crystal, space group, case, theory, remark, result
In5PAs3Sb, Imm2, -, r²SCAN+rVV10, doubtful: the gap is so narrow that the bands may be crossed or inverted, computed band gap 0.09 eV
NbIrCuAl, P42/mmc, -, PET-OMAD-S (machine-learned potential), -, V/N 14.5 Å3/atom
HfZrTi2O8, P-42m, -, mBJ, -, optical transition energy (median) 7.129 eV
Hf4FeIr3, I4/mmm, -, WC, -, density of states N(E) averaged over approximately E_F ± 0.2 eV 0.708 states/eV per atom; near-E_F spin polarization 8.16 %; largest local spin magnetic moment μ_spin 1.404 μB
TiNb2Ru4Al, R-3m, "biaxial ε_∥ = -1%, (0001) plane", DFT (r2SCAN), -, unit-cell edge length a 4.324 angstrom; c-axis lattice parameter 21.72 angstrom; mass density 9.418 g cm⁻³; mean nearest-neighbor separation 2.650 angstrom; minimum first-shell coordination distance d_min of Al 2.656 angstrom; maximum first-shell Al–neighbour separation r_max 2.714 angstrom
Cs3Tl2GaO6, C2/m, "biaxial ε_∥ = -0.75%, (010) plane", DFT (PBEsol), -, computed smallest direct gap 1.296 eV
Ca2Al2Se3Te2, P-3m1, -, rev-vdW-DF2, without LO-TO splitting, highest phonon wavenumber at q = 0 (without LO–TO splitting) 447 1/cm
ordered CoGa0.8Al0.2, P4/mmm, -, hybrid DFT (HSE06), -, wavenumber of the lowest-lying optical phonon at the Brillouin zone centre (negative if imaginary) 86.00 1/cm
CsCl-type CuZr, -, +4.5% axial strain along [111] at fixed cross-section, MEAM (force field), -, wavenumber of the lowest-lying optical phonon at the Brillouin zone centre (negative if imaginary) 148.5 1/cm
In3AlP3As, P3m1, -1.5% biaxial strain in the (0001) plane, DFT (r2SCAN), -, computed smallest direct gap 1.039 eV
Y2Ru3Cu, R-3m, -, DFT (r2SCAN), -, V/N 17.3 Å3/atom
CaTiPb2O6, P4mm, -, DFT (r2SCAN), -, computed smallest direct gap 2.144 eV
PtNi7, P-6m2, -, SevenNet-l3i5 (machine-learned potential), -, V/N 11.5 Å3/atom
KRbLiHgF6, P42/mmc, -, r²SCAN-L, doubtful: it includes the strain energy of another functional's geometry, formation enthalpy -2.27 eV per atom
Cs2SeS2, Cmc21, "-3% uniaxial strain along [001], other dimensions held", SOGGA11, doubtful: it relaxed to a cell whose proportions differ from the given one's by over 8%, elastic strain energy 2.248 meV atom⁻¹; longitudinal stress in uniaxial tension (+) or compression (−) -0.301 GPa
Ta4Fe2NiPtSn4, I-4, -, DFT (PBEsol), -, θ_D^el 332.2 K
AsH4Br, P4/nmm, -, rev-vdW-DF2, doubtful: two programs disagree under rev-vdW-DF2, harmonic mean of the directional hole effective masses 1.255 m0
InSiO3, P-31m, -2% strain applied along the [1-100] axis, TPSSh, -, computed band gap 3.03 eV
CaSnO3, R-3, -, DD-r²SCANH, -, computed smallest direct gap 6.333 eV
Cr2Pd2AgAu3, Fmmm, -, DFT (r2SCAN), -, B_0 141 GPa
RbAg3I6, Cmmm, -, hybrid DFT (HSE06), doubtful: it includes the strain energy of another functional's geometry, formation enthalpy -0.52 eV per atom
WRu2Pt, Amm2, "biaxial ε_∥ = -3%, (001) plane", mBEEF, -, V/N 13.7 Å3/atom
Hf4CO, Imma, -, hybrid DFT (HSE06), -, formation enthalpy -1.16 eV per atom
Sr2RhMnN, P4/mmm, -, MACE-MPA-0 (machine-learned potential), -, wavenumber of the lowest-lying optical phonon at the Brillouin zone centre (negative if imaginary) 27.28 1/cm